Calculated properties

Crystal  Space group  System  Theory  Remark  Result  lab value
Fe$_3$NiB$_2$  Fmm2  -  DFT (PBE)  -  density of states within about 0.2 eV of the Fermi energy 0.701 states/eV per atom; spin polarization near the Fermi level -16.51 %; highest spin moment of any atom 2.033 μ_B  -
Hf$_2$PtNiGe$_2$  P$\bar{4}$m2  Au at the Ni position, 1/4 substitution  DFT (PBEsol)  -  theoretical widest band gap in the vicinity of the Fermi level 0.402 eV; theoretical energy gap between occupied and unoccupied states 0.000 eV  -
theta-aluminium oxide  -  (100) surface plane, 11.6 Å slab  HSE06 hybrid DFT  -  theoretical direct gap E$_g$,dir 6.107 eV  bulk Al2O3 (α (corundum), R-3c): band gap 9.0 eV (approximate value)
NaMoO$_2$  R$\bar{3}$m  (11$\bar{2}$0) surface plane, 8.5 Å slab  r2SCAN meta-GGA  -  vacuum work function 2.3 eV  -
ZrMoSe$_4$  P$\bar{6}$m2  neutral antisite Zr on the Mo sublattice, 24-atom host supercell  r2SCAN+rVV10  -  density of states within about 0.4 eV of the Fermi energy 0.388 states/eV per atom  -
In$_2$GaSb$_3$  Cm  Cd at the Ga position, 1/5 substitution  r2SCAN+D3(BJ)  doubtful: it includes the strain energy of another functional's geometry  substitution energy 0.5 eV  -
Fe2PtPd  Pmmm  (110) surface, 8.7 Å film  PW91  -  net spin moment 1.7 Bohr magnetons per atom  -
SnBiSbS$_4$  R3m  -  rVV10  -  V/N 26 Å3/atom  -
δ-Pd$_2$Al$_3$  -  (0001) surface plane, 20.9 Å slab  DFT (PBE)  -  γ$_{surf}$ 1.4 J m-2  -
ScNbPS$_2$  R3m  2D form, 1 layer thick  DFT (PBE)  doubtful  vacuum work function 6.4 eV  -
SiC  P-6m2  sheet, 2 layers  r2SCAN+rVV10  -  theoretical electronic band gap 2.3 eV  bulk SiC (phase not stated): band gap 3.26 eV
GaAl$_2$As$_3$  Imm2  -  DFT (PBE)  -  Voigt–Reuss–Hill shear modulus 40.13 GPa; E$_{Hill}$ 99.89 GPa  -
B2NP  P3m1  (11-20) surface, 8.6 Å film  DFT (PBEsol)  -  γ$_{surf}$ 0.1 J m-2  -
LaMnSi  P4/nmm  In at the Si position, 25% In substitution  DFT (PBE)  -  unit-cell parameter a 4.202 Å; c-axis length 7.404 Å; avg. dopant–NN distance (4 neighbors) 2.682 Å; ΔV/V (per-atom volumes) 4.243 %  -
KLiTiN2  P-4m2  -  DFT (PBE)  -  V/N 15 Å3/atom  -
ordered AlSe$_{0.75}$S$_{0.25}$  P3m1  -  HSEsol  -  theoretical widest band gap in the vicinity of the Fermi level 1.841 eV; theoretical energy gap between occupied and unoccupied states 1.841 eV  -
InAl$_4$GaAs$_6$  P3m1  -  DFT-LDA  -  hole conductivity effective mass (directional harmonic mean) 0.210 m_0  -
ZrVC$_2$  R$\bar{3}$m  -  r2SCAN meta-GGA  doubtful: it includes the strain energy of another functional's geometry  heat of formation -0.7 eV per atom  -
Mn3Ni3AsP2  P-6  -  MACE-MPA-0 (machine-learned potential)  -  elastic constant C$_{44}$ 76.73 GPa; VRH Poisson's ratio 0.248  -
Ir$_2$PtNiSi$_4$  Pm  -  MACE-MPA-0 (machine-learned potential)  -  bulk modulus 191 GPa  -
rock-salt nickel hydride  -  (001) surface plane, 9.2 Å slab  DFT (PBEsol)  -  γ$_{surf}$ 1.6 J m-2  -
TiPS3  R-3  sheet, 3 layers  PBE+D3(BJ)  -  average nearest-neighbor distance ⟨d$_{NN}$⟩ 2.148 Å; separation of the outermost nuclei along the surface normal 15.41 Å; avg. interlayer spacing 6.118 Å  -
ordered CdS$_{0.5}$Se$_{0.5}$  R$\bar{3}$m  neutral antisite Se on the S sublattice, 28-atom host supercell  DFT (PBE)  -  average outward breathing displacement of the defect's nearest neighbours 0.066 Å; maximum host-atom displacement 0.069 Å  -
Hg$_2$ZnTe$_3$  Imm2  (010) surface plane, 6.9 Å slab  DFT (PBE)  -  γ$_{surf}$ 0.1 J m-2  -
wurtzite zinc(II) oxide  -  (10$\bar{1}$0) surface plane, 11.4 Å slab  PBE+D3  doubtful: it includes the strain energy of another functional's geometry  γ$_{surf}$ 1.1 J m-2  -
MgSnSTe  R3m  (11$\bar{2}$0) surface plane, 18.3 Å slab  DFT (PBE)  -  E$_{vac}$ − E$_{CBM}$ 3.7 eV  -
HfVB2  Pmn21  (110) surface, 8.2 Å film  DFT (PBEsol)  -  vacuum work function 4.1 eV  -
HfSSe  -  neutral Hf monovacancy (next to 4 S and 2 Se) in a sheet, 27-atom host supercell  DFT-LDA  -  theoretical widest band gap in the vicinity of the Fermi level 1.307 eV; theoretical energy gap between occupied and unoccupied states 1.307 eV  -
ordered Zr$_{0.5}$Ti$_{0.5}$O$_2$  I$\bar{4}$m2  Sb at the Ti position, 1/5 substitution  DFT (PBEsol)  -  total magnetic moment per cell 1 μ_B; highest spin moment of any atom 0.196 μ_B  -
HfTa2W3C6  Pm  -  DFT-LDA  -  density of states within about 0.4 eV of the Fermi energy 0.362 states/eV per atom  -
ordered Sc$_{0.75}$Al$_{0.25}$N  R$\bar{3}$m  neutral antisite Sc on the Al sublattice, 32 atoms per supercell, pure elements as reference  DFT (PBEsol)  -  ΔE$_f$ -1.3 eV  -
In5P4As  Cm  neutral In vacancy (site 4 of 5), 30-atom cell  r2SCAN meta-GGA  -  theoretical widest band gap in the vicinity of the Fermi level 0.867 eV; theoretical energy gap between occupied and unoccupied states 0.000 eV  -